Calculated properties

Formula	System	Method	Remark	Shortest bond length Hf-O [Å]	Longest bond length Hf-O [Å]	Bond length Hf-O (to the adsorbate) [Å]
HfO<sub>2</sub>(001) (monoclinic, aminated, 3.8 bridging NH<sub>2</sub> + 3.8 bridging OH per nm²)	surface Hf atom (bonded to 6 O, and to O of the adsorbate; 1.6 Å below the adsorbate-free surface's top heavy atom) beside reacted atomic O (turned into H2NO (with NH2 from the slab, on Hf)), 0.95 nm⁻² coverage	r²SCAN+rVV10	the surface is metastable, as it has a lower form; other products may be lower	2.03	2.24	2.15